Simulation summary

Task: estimate the r2SCAN result for SrY4S6 (space group Cmcm).
Answer: single-crystal elastic constant C44 30.4 GPa, single-crystal elastic constant C55 34.6 GPa and single-crystal elastic constant C66 62.5 GPa